O-covered Al(100) at a coverage of 18.9 O atoms/nm², starting from the clean surface, removal of one surface atom as AlO(g), in-plane supercell area: 1.27 nm2 by rev-vdW-DF2//r²SCAN+rVV10 (remark: not checked against measurements; a rebuilt layer, which a real surface needn't reach; an upper bound) → E_rem, lowest value among the sites found, any ligands sourced from the surface 6.02 eV
F-covered Mo(100) at a coverage of 10.1 F atoms/nm², starting from the clean surface, removal of one surface atom as MoF6(g), in-plane supercell area: 0.79 nm2 by rev-vdW-DF2//r²SCAN+rVV10 (remark: not checked against measurements; an upper bound; r2SCAN+rVV10's magnetism here may be an artefact) → E_rem, lowest value among the sites found, any ligands sourced from the surface 8.24 eV
H-adsorbed RuAl(110) (θ = 4.0 H/nm², initially adsorbate-free surface), removal of one surface atom as AlH3(g), in-plane supercell area: 1.00 nm2 by r²SCAN+rVV10 (remark: not checked against measurements; an upper bound; r2SCAN+rVV10's magnetism here may be an artefact) → E_rem, lowest value among the sites found, any ligands sourced from the surface 7.23 eV
OH-terminated a-Ta2O5 with 4.7 HF/nm² adsorbed (rearranged structure), removal of one surface atom as H2O(g), in-plane supercell area: 1.27 nm2 by HSE06//r²SCAN+rVV10 (remark: not checked against measurements; a rebuilt layer, which a real surface needn't reach; an upper bound; one patch of a glass that a learned potential made) → E_rem, lowest value among the sites found, any ligands sourced from the surface 0.76 eV
rearranged form of amorphous Al2O3 with OH, after replacing 5.4 OH per nm² by F, removal of one surface atom as AlF3(g), 1.11 nm² cell by r²SCAN+rVV10 (remark: not checked against measurements; a rebuilt layer, which a real surface needn't reach; an upper bound; one patch of a glass that a learned potential made) → E_rem, lowest value among the sites found, any ligands sourced from the surface 4.05 eV
initially bare Si(100), with buckled dimers (p(2×2)), after adsorbing 1.7 HF per nm², removal of one surface atom as SiF(g), 1.18 nm² cell by RPBE//r²SCAN+rVV10 (remark: not checked against measurements; an upper bound) → E_rem, lowest value among the sites found, any ligands sourced from the surface 5.34 eV
ZnO (0001) facet (wurtzite, fluorinated, bridging F density 5.6 nm⁻²) after an areal HF uptake of 7.4 nm⁻², removal of one surface atom as H2O(g), in-plane supercell area: 1.08 nm2 by HSE06//r²SCAN+rVV10 (remark: not checked against measurements; a rebuilt layer, which a real surface needn't reach; an upper bound; the polar slab has an unscreened field) → E_rem, lowest value among the sites found, any ligands sourced from the surface 0.76 eV
AlN(0001), with NH2 on three in four of the top Al atoms and NH3 on the rest, after adsorbing 8.0 HF per nm², removal of one surface atom as NH3(g), 1.00 nm² cell by HSE06//r²SCAN+rVV10 (remark: not checked against measurements; an upper bound; the polar slab has an unscreened field) → E_rem, lowest value among the sites found, any ligands sourced from the surface 0.34 eV